Simulation summary

crystal; symmetry; case; functional; remark; result
vanadium nickel silicide VNiSi; F-43m, no. 216; -; LDA; doubtful; "density of states within about 0.4 eV of the Fermi level 0.999 states/eV per atom; spin polarisation near the Fermi level 65.56 %"
Pt2Pd2GeSi3; Pm; -; PBEsol; -; density of states within about 0.4 eV of the Fermi level 0.257 states/eV per atom
ZrTiGe2Si2; C2, no. 5; -; LAK; -; density of states within about 0.4 eV of the Fermi level 0.321 states/eV per atom
TiNbAl6; Cmmm; -; AM05; -; density of states within about 0.4 eV of the Fermi level 0.320 states/eV per atom
hexagonal HfB2; -; -; rSCAN; -; density of states within about 0.4 eV of the Fermi level 0.090 states/eV per atom
strontium gallium aluminum silicide SrGaAl2Si; P-3m1, no. 164; Ga-site Au (Au_Ga), 1 in 8; PW91; -; density of states within about 0.4 eV of the Fermi level 0.335 states/eV per atom
Pt5Ga3 intermetallic; Cmmm, no. 65; neutral vacancy on the Pt sublattice (V_Pt) (next to 6 Ga and 6 Pt), 32-atom cell; PBEsol; -; density of states within about 0.4 eV of the Fermi level 0.322 states/eV per atom
iron cobalt nickel boride Fe2CoNiB4; Pm, no. 6; -; SCAN; doubtful; "density of states within about 0.4 eV of the Fermi level 0.427 states/eV per atom; spin polarisation near the Fermi level -21.80 %; largest spin moment on one atom 1.484 μB"